* VMnBe4 [F-43m]: DFT (r2SCAN) enthalpy of formation -0.34 eV/atom